Computed values

We ran PBEsol + non-self-consistent spin-orbit coupling on rescaled r2SCAN geometries on a free-standing (111) slab, 0.24 nm thick, of cubic Ag (elemental silver) (space group Fm-3m) (1 atomic layer, 300 K, current along [1-21]) (remark: not checked against measurements) and found that its ballistic-limit G/W (chemical potential shift Δμ = -0.2 eV) is 2.84 G₀/nm, its ballistic-limit G/W (chemical potential shift Δμ = -0.1 eV) is 2.88 G₀/nm, its ballistic-limit G/W (chemical potential shift Δμ = +0.1 eV) is 2.95 G₀/nm and its ballistic-limit G/W (chemical potential shift Δμ = +0.2 eV) is 2.99 G₀/nm.
We ran RPBE on rescaled r2SCAN geometries on a free-standing (110) slab, 1.03 nm thick, of cubic PtAl (space group P213) (18 atomic layers, both faces Al-terminated and cut 0.65 Å above the next Al/Pt layer, 300 K, current along [001]) (remark: not checked against measurements) and found that its ballistic-limit G/W (chemical potential shift Δμ = -0.2 eV) is 5.85 G₀/nm, its ballistic-limit G/W (chemical potential shift Δμ = -0.1 eV) is 5.46 G₀/nm, its ballistic-limit G/W (chemical potential shift Δμ = +0.1 eV) is 4.88 G₀/nm and its ballistic-limit G/W (chemical potential shift Δμ = +0.2 eV) is 4.90 G₀/nm.
We ran PBEsol + non-self-consistent spin-orbit coupling on rescaled r2SCAN geometries on a free-standing (110) slab, 0.68 nm thick, of tetragonal MoSi2 (molybdenum disilicide) (space group I4/mmm) (3 atomic layers, 300 K, current along [1-10]) (remark: not checked against measurements) and found that its ballistic-limit G/W (chemical potential shift Δμ = -0.2 eV) is 5.64 G₀/nm, its ballistic-limit G/W (chemical potential shift Δμ = -0.1 eV) is 5.06 G₀/nm, its ballistic-limit G/W (chemical potential shift Δμ = +0.1 eV) is 5.41 G₀/nm and its ballistic-limit G/W (chemical potential shift Δμ = +0.2 eV) is 4.68 G₀/nm.
When a free-standing 1.12 nm thick (110) film of Mo (space group Im-3m) (5 atomic layers, with 7.1 F atoms/nm² adsorbed in an ordered layer on the top face, 300 K, current along [1-1-1]) is calculated with DFT-r2SCAN (remark: not checked against measurements), the ballistic-limit G/W (chemical potential shift Δμ = -0.2 eV) is 15.2 G₀/nm, the ballistic-limit G/W (chemical potential shift Δμ = -0.1 eV) is 15.2 G₀/nm, the ballistic-limit G/W (chemical potential shift Δμ = +0.1 eV) is 14.9 G₀/nm and the ballistic-limit G/W (chemical potential shift Δμ = +0.2 eV) is 15.8 G₀/nm.
We ran DFT-r2SCAN on a free-standing (111) slab, 0.93 nm thick, of cubic NiSi2 (nickel disilicide) (space group Fm-3m) (9 atomic layers, both faces Si-terminated and cut 0.78 Å above the next Ni layer, 300 K, current along [10-1]) (remark: not checked against measurements) and found that its ballistic conductance divided by width (Gb/W) is 6.05 G₀/nm, its G_ballistic/A is 0.503 ×10¹⁵ S/m², its (G_bal/A)/(G_bal/A)_bulk is 0.913 and its bulk-normalized conductivity (CRTA, same τ as bulk) is 0.969.
We ran RPBE on rescaled r2SCAN geometries on a free-standing (110) slab, 1.24 nm thick, of cubic RuSi (ruthenium monosilicide) (space group Pm-3m) (6 atomic layers, 300 K, current along [1-10]) (remark: not checked against measurements) and found that its ballistic-limit G/W (chemical potential shift Δμ = -0.2 eV) is 9.28 G₀/nm, its ballistic-limit G/W (chemical potential shift Δμ = -0.1 eV) is 8.52 G₀/nm, its ballistic-limit G/W (chemical potential shift Δμ = +0.1 eV) is 7.22 G₀/nm and its ballistic-limit G/W (chemical potential shift Δμ = +0.2 eV) is 6.90 G₀/nm.
When a free-standing (001) slab, 1.07 nm thick, of tetragonal Al3Ti (titanium trialuminide) (space group I4/mmm) (D022 structure, 5 atomic layers, both faces Al-terminated, 300 K, current along [010]) is calculated with PBEsol on rescaled r2SCAN geometries (remark: not checked against measurements), the ballistic-limit G/W (chemical potential shift Δμ = -0.2 eV) is 5.51 G₀/nm, the ballistic-limit G/W (chemical potential shift Δμ = -0.1 eV) is 5.66 G₀/nm, the ballistic-limit G/W (chemical potential shift Δμ = +0.1 eV) is 5.15 G₀/nm and the ballistic-limit G/W (chemical potential shift Δμ = +0.2 eV) is 5.05 G₀/nm.
We ran PBEsol on rescaled r2SCAN geometries on a free-standing (111) slab, 3.07 nm thick, of cubic CoSi2 (cobalt disilicide) (space group Fm-3m) (30 atomic layers, both faces Si-terminated and cut 0.77 Å above the next Co layer, 300 K, current along [1-21]) (remark: not checked against measurements) and found that its ballistic-limit G/W (chemical potential shift Δμ = -0.2 eV) is 31.3 G₀/nm, its ballistic-limit G/W (chemical potential shift Δμ = -0.1 eV) is 30.6 G₀/nm, its ballistic-limit G/W (chemical potential shift Δμ = +0.1 eV) is 28.5 G₀/nm and its ballistic-limit G/W (chemical potential shift Δμ = +0.2 eV) is 26.3 G₀/nm.